First-principles data

Crystal  Case  Method  Interatomic distance of the newly created C-O bond in the reaction product [Å]  Interatomic distance of the newly created H-O bond in the reaction product [Å]
hydroxylated α-cristobalite SiO2(101) with 4.9 single silanols per nm²  reaction O-Ta(NMe2)4* + O3 → O-Ta(NMe2)3(NMeCH2-OOOH)* (oxidant's insertion; following O-H* + Ta(NMe2)5 → O-Ta(NMe2)4* + HNMe2; the grafted Ta is bonded to one O of the surface), lateral cell area of 1.63 nm²  r²SCAN+rVV10  1.47  0.97